compound, symmetry, system, functional, N(E) within ~0.4 eV of EF [states/eV per atom]
La2RhSi3, P6/mmm, "neutral rhodium vacancy, simulation box of 24 atoms", r2SCAN-L, 0.479